Calculated properties

a-InGaZnO4 at a low density of 5.24 g/cm³, Ga atom (bonded to 4 O; 2.88 Å from the defect) at interstitial H (charge -1; as a hydroxyl; nearest metals Zn at 2.4 Å, Ga at 2.6 Å, In at 2.6 Å, In at 2.7 Å and Ga at 2.9 Å)
functional: r²SCAN
remark: such values missed their lab check; a learned potential made the glass; metals trap two of the electrons, and in HSE06 such forms are almost never as stable as charge +1; the sign means little, as η is near 1
gallium-71 quadrupolar coupling C_Q: 12.4 MHz
EFG asymmetry parameter η: 0.90